First-principles data

Compound & Symmetry & Case & Theory & CBM energy above the H⁺/H₂ level at pH 7 (HSE06) [eV] & HSE06 driving force for water oxidation at pH 7 [eV] & HSE06 minimum band-edge margin for overall water splitting at neutral pH [eV] \\
\hline
orthorhombic GeS & Pnma & (100) surface, against: water & band alignment (HSE06, as a correction to r²SCAN+rVV10) & 0.63 & -0.14 & -0.14 \\
YBiO2S & P3m1 & (11-20) surface, against: water & band alignment (HSE06, as a correction to r²SCAN+rVV10) & 2.45 & -0.36 & -0.36 \\